First-principles data

Compound & Space group & System & Theory & Remark & Result \\
\hline
β-Ga2O3 & C2/m & vacancy of Ga next to interstitial H & hybrid DFT (HSE06) & v_Ga–H_i can rearrange into a lower defect & spin magnetic moment in the -1 charge state 1 μ_B; spin magnetic moment in the -2 charge state 0 μ_B \\
theta-Al$_{2}$O$_{3}$ & - & pair made of Hf substituting for Al and Ga substituting for Al & hybrid DFT (HSE06) & - & spin magnetic moment in the +1 charge state 0 μ_B; spin magnetic moment in the -1 charge state 0 μ_B \\
m-HfO$_{2}$ & - & pair made of Nb substituting for Hf and Ca substituting for Hf & hybrid DFT (HSE06) & the host may rearrange around Ca_Hf–Nb_Hf(+1) & spin magnetic moment in the +1 charge state 0 μ_B \\
diamond cubic Si & Fd$\bar{3}$m, No. 227 & pair made of Ni in an interstitial position and substitutional As & hybrid DFT (HSE06) & - & spin magnetic moment in the +1 charge state 0 μ_B \\
ordered Hf$_{0.5}$Zr$_{0.5}$O$_{2}$ & Pc, No. 7 & pair made of a missing Zr atom and Ta substituting for Hf, ordered arrangement of the alloy atoms & hybrid DFT (HSE06) & some electrons of Ta_Hf–v_Zr(-7) may be the host's own; Ta_Hf–v_Zr(-7) may not be converged; Ta_Hf–v_Zr can rearrange into a lower defect & spin magnetic moment in the -7 charge state 0 μ_B \\
m-ZrO$_{2}$ & - & pair made of a missing Zr atom and Ta substituting for Zr & hybrid DFT (HSE06) & - & spin magnetic moment in the -3 charge state 0 μ_B \\
4H-SiC & - & pair made of O in an interstitial position and a Si antisite on the C site & hybrid DFT (HSE06) & the host may rearrange around Si_C–O_i(+4); Si_C–O_i(+4) may not be converged & spin magnetic moment in the +4 charge state 0 μ_B \\
hexagonal La2O3 & P-3m1 & Al on La's site next to Sr on La's site & hybrid DFT (HSE06) & - & spin magnetic moment in the 0 charge state 1 μ_B; spin magnetic moment in the -1 charge state 0 μ_B \\